Calculated properties

(101) surface of α-cristobalite SiO₂ with a single-silanol density of 4.9 nm⁻², O atom (in C4H12NO3Si; bonded to 2 O; accepting an H bond from O) of the adsorbed product of the step O-SiH2(NEt2)* + O3 → O-SiH2(NEtCHMe-OOOH)* (earlier: SiH2(NEt2)2 binds at O-H and loses NEt2 as HNEt2), surface concentration Γ = 0.61 nm⁻² by r2SCAN ΔSCF on r2SCAN+rVV10 geometries (remark: its lab check passed, but had no case like this; the product may have lower forms; less sure, as electrons probably drifted into a level that the hole pulls down) → O 1s core ionization energy (relative to the vacuum level of the surface with no adsorbate, calibrated using one experimental peak) 540.62 eV, O 1s CLS relative to the substrate component 2.65 eV, relaxation contribution to the O 1s chemical shift with respect to the substrate peak -0.73 eV
bare monoclinic HfO2(-111), surface O atom (bonded to 2 Hf, and to Co of the adsorbate; level with the adsorbate-free surface's top heavy atom) beside the adsorbed product of the step CCTBA → CO* + C11H10Co2O5* (CCTBA dissociates at its Co-C bond), coverage 0.76 per nm² by r2SCAN ΔSCF on r2SCAN+rVV10 geometries (remark: its lab check passed, but had no case like this; the product may have lower forms) → O 1s core ionization energy (relative to the vacuum level of the surface with no adsorbate, calibrated using one experimental peak) 534.80 eV, O 1s CLS relative to the substrate component -0.68 eV, ΔBE_initial(O 1s) vs. substrate peak -0.46 eV, relaxation contribution to the O 1s chemical shift with respect to the substrate peak -0.22 eV
hydroxyl-covered (0001) face of alpha-Al₂O₃ bearing 15.3 bridged OH groups per square nanometre, surface O atom (bonded to H and 2 Al, and to Al of the adsorbate; donating 2 H bonds to O; 0.1 Å above the adsorbate-free surface's top heavy atom) beside intact adsorbed AlH3(NMe3), surface concentration Γ = 0.73 nm⁻² by HSE06 ΔSCF on r2SCAN+rVV10 geometries (remark: its lab check passed, but had no case like this) → O 1s core ionization energy (relative to the vacuum level of the surface with no adsorbate, calibrated using one experimental peak) 536.12 eV, O 1s CLS relative to the substrate component 1.96 eV